First-principles data

rev-vdW-DF2 gives *Mo(NH)(OH) → *Mo(OH) + *NH on β-Mo2N(001) (Mo/N-terminated) a Mo-N bond length in the transition state (breaking bond) of 2.79 angstrom, an imaginary frequency of the transition state (magnitude, rigid slab) of 303 cm⁻¹, a net charge on the adsorbate at the saddle point (Bader partitioning) of -0.67 e and a ZPE correction to Ea,fwd of -0.07 eV.